| formula | symmetry | theory | remark | result |
|---|---|---|---|---|
| SrBaNI | P-3m1 | vdW-DF-cx | doubtful | harmonic mean of the directional hole effective masses 3.734 m_0 |
| tetragonal scheelite BiVO4 | I41/a | evGW@r²SCAN | - | calculated Eg 4.10 eV |
| NaSr2InI4Br2 | P1, no. 1 | GAM | doubtful: it includes the strain energy of another functional's geometry | ΔE_mix vs. R3 NaSr2InBr6 and R3 NaSr2InI6 5.168 meV/atom |
| Ta2NbN3 | P-62c, no. 190 | PET-OMat-S (machine-learned potential) | - | shear sound speed (polycrystalline) 3.850 km s⁻¹; elastic-constant Debye temperature TD 562.0 K |
| KInSTe | Cc, no. 9 | hybrid DFT (HSE06) | - | ΔHf -0.93 eV atom⁻¹ |
| ordered Ba0.5Sr0.25Ca0.25 | Cmm2, no. 35 | vdW-DF3-opt1 | - | calculated Eg 0.00 eV |
| CGe2Si2 | Imm2, no. 44 | PET-OMAD-S (machine-learned potential) | - | elastic-constant Debye temperature TD 477.4 K |
| In2Ga2Al3As7 | R3m, no. 160 | PET-MAD-S 1.6 (machine-learned potential) | - | ΔHf -0.48 eV atom⁻¹ |